formula; system; theory; remark; energy change on desorption of the etch product [eV]
(112̄0)-oriented α-AlF₃; reaction Al(Me2amd)* + 2 F* → Al vacancy + AlF2(Me2amd)(g) (Me2amd = N,N'-dimethylacetamidinate) at a top Al atom (originally bonded to 5 F), 1.39 nm² slab cell; r2SCAN+rVV10; not checked against measurements; 4.78
fluorine-terminated m-HfO₂(1̄11) with a F surface density of 18.3 nm⁻²; reaction Hf(CF3COO)* + 3 F* → Hf vacancy + HfF3(CF3COO)(g) at a top Hf atom (originally bonded to already come out onto the surface, 6.3 Å from its site, and has 6 F), 1.31 nm² supercell with the surface rebuilt; rev-vdW-DF2//r2SCAN+rVV10; "not checked against measurements; the surface has many rebuilt forms, and lower ones may exist; the surface is metastable, as it has a lower form"; 2.35
fluorinated α-Al₂O₃(0001), θ(F) = 15.3 nm⁻²; reaction Al(C2H5)* + 2 F* → Al vacancy + AlF2(C2H5)(g) at a top Al atom (originally bonded to 3 O and 3 F), 1.37 nm² slab cell; rev-vdW-DF2//r2SCAN+rVV10; not checked against measurements; 2.66
(101̄4) NiCl₂ surface; reaction NiI2* → Ni vacancy + NiI2(g) at a top Ni atom (originally bonded to 5 Cl), 1.44 nm² slab cell; rev-vdW-DF2//r2SCAN+rVV10; not checked against measurements; 2.71